## H2O2 adsorbed on Ir(111) precovered with 7.8 Cl per nm², 1.03 nm² cell
r²SCAN+rVV10//rev-vdW-DF2 results
remark: the same calculation in rev-vdW-DF2 missed its lab check on clean surfaces; the layer rearranges into a higher form than its reference, and a lower one may exist; the search may have missed a lower arrangement of the layer
E_ads (negative if bound): -0.80 eV
change in adsorption energy relative to the clean surface (positive = weaker binding): 0.04 eV

## HCN/NiAl(100) (Al-terminated)
r²SCAN+rVV10//rev-vdW-DF2 results
remark: the same calculation in rev-vdW-DF2 missed its lab check
E_ads (negative if bound): -2.57 eV
formation energy E_f with respect to gaseous CH₄, NH₃ and H₂: 1.02 eV

## SiH(CH₃)₃(ads) on F-precovered Ru(0001) with an F areal density of 11.8 × 10^14 cm⁻², surface cell area 1.02 nm²
rev-vdW-DF2 results
remark: this method missed its lab check on clean surfaces
E_ads (negative if bound): -0.89 eV

## CoCp2 adsorbed on Si(110), with one H on each top Si atom, non-dissociative adsorption, θ = 0.80 nm⁻²
RPBE-D3//r²SCAN+rVV10 results
remark: not checked against measurements
adsorption energy E_ads (negative = exothermic): -0.35 eV

## SiHI₃ bound to the Si-terminated (210) face of HfSi (unit cell with b < c < a)
rev-vdW-DF2 results
remark: this method missed its lab check; an adsorbate has partly split; some starts fell apart, so it may be short-lived
E_ads (negative if bound): -2.52 eV
formation energy E_f with respect to gaseous HI, SiH₄ and H₂: -4.54 eV

## N₂ adsorbed on NH-precovered Mo(321) with 12.6 NH per nm², surface cell area 1.11 nm²
rev-vdW-DF2 results
remark: this method missed its lab check on clean surfaces
E_ads (negative if bound): -0.69 eV
change in adsorption energy relative to the clean surface (positive = weaker binding): 1.22 eV

## AlH(CH₃)₂ adsorbate on Al-terminated Al₃Ti(110) bearing 15.0 F atoms nm⁻², surface cell area 1.4 nm²
optB88-vdW//rev-vdW-DF2 results
remark: the same calculation in rev-vdW-DF2 missed its lab check on clean surfaces; the surface itself rearranges; an adsorbed state may be short-lived; the layer has a lower arrangement that the search missed; may include a further rebuilding of the surface
E_ads (negative if bound): -1.14 eV

## HCl adsorbed on Si-terminated tetragonal WSi2(112) precovered with 7.2 O per nm², 1.24 nm² cell
optB88-vdW//rev-vdW-DF2 results
remark: the same calculation in rev-vdW-DF2 missed its lab check on clean surfaces; the surface itself rearranges; the layer rearranges into a lower form than its reference; the layer has a lower arrangement that the search missed; the search may have missed a lower arrangement of the layer; may include a further rebuilding of the surface
E_ads (negative if bound): -0.24 eV
change in adsorption energy relative to the clean surface (positive = weaker binding): 0.06 eV

## Si2H6 adsorbed on bare rutile TiO2(110), coverage 0.87 per nm², intact
r²SCAN+rVV10 results
remark: not checked against measurements; depends on the slab's thickness; at best metastable, as a reacted form is lower in r2SCAN+rVV10
adsorption energy E_ads (negative = exothermic): -0.67 eV

## SiCl2F2 adsorbed on Si/Ti-terminated Ti5Si3(0001)
r²SCAN+rVV10//rev-vdW-DF2 results
remark: the same calculation in rev-vdW-DF2 missed its lab check; run without spin, with rev-vdW-DF2's change with spin added; the program warned about an electronic state
E_ads (negative if bound): -2.24 eV
energy of formation from HF(g), SiH₄(g), HCl(g) and H₂(g): -6.66 eV

## Mo(CO)₆ on the bare AlN(10-10) surface, non-dissociative adsorption, θ = 1.08 nm⁻²
ωB97M-V//r²SCAN+rVV10 results
remark: not checked against measurements; a bond of the surface opens
adsorption energy E_ads (negative = exothermic): -3.40 eV

## additional Br atom adsorbed on the Si-terminated (110) surface of Mo₃Si carrying 7.4 preadsorbed Br per nm², surface cell area 1.35 nm²
optB88-vdW//rev-vdW-DF2 results
remark: the same calculation in rev-vdW-DF2 missed its lab check on clean surfaces
E_ads (negative if bound): -1.81 eV
change in adsorption energy relative to the clean surface (positive = weaker binding): 1.12 eV

## WCl₅ adsorbed on bare bixbyite-structured In₂O₃(111), non-dissociative adsorption, θ = 0.56 nm⁻²
r²SCAN+rVV10 results
remark: not checked against measurements; the gap nearly closes, so it's sensitive to the cell and method; at best metastable, as a reacted form is lower in r2SCAN+rVV10
adsorption energy E_ads (negative = exothermic): -3.23 eV

## HCHO adsorbed on Rh(111) precovered with 1.9 (MeCp) per nm², 1.57 nm² cell
rev-vdW-DF2 results
remark: this method missed its lab check on clean surfaces
E_ads (negative if bound): -1.09 eV

## SiH₃Br adsorbed on the (131) surface of C54-phase TiSi₂ with mixed Si/Ti termination (lattice parameters a < b < c)
optB88-vdW//rev-vdW-DF2 results
remark: the same calculation in rev-vdW-DF2 missed its lab check; some starts fell apart, so it may be short-lived
E_ads (negative if bound): -1.62 eV
formation energy E_f with respect to gaseous SiH₄, HBr and H₂: -2.38 eV

## Si₂H₆_ad on the CoSi(100) facet terminated by both Co and Si and already bearing CH₂CHCH₂ at a surface density of 3.4 nm⁻², surface cell area 1.17 nm²
r²SCAN+rVV10//rev-vdW-DF2 results
remark: the same calculation in rev-vdW-DF2 missed its lab check on clean surfaces; the layer rearranges into a higher form than its reference, and a lower one may exist; an adsorbed state may be short-lived; it may split as it lands; the slab's lower magnetic state isn't used
E_ads (negative if bound): -2.11 eV
change in adsorption energy relative to the clean surface (positive = weaker binding): 0.56 eV